HSE predicts that CrTeCl (P3m1) has a calculated band gap of 0.97 eV.